Computed values

Compound; Space group; Theory; Remark; Energy of mixing from Ti2Pt2InSb and Ti2Pt2AlSb in the I-42d structure [meV/atom]
ordered Ti2Pt2Al0.5In0.5Sb; I-4; vdW-DF2; doubtful: it includes the strain energy of another functional's geometry; -4.874